[hybrid DFT (HSE06)] Bi4Cu2Ag [R-3m], at 1.5 gigapascals: mean atomic volume = 24.2 A^3/atom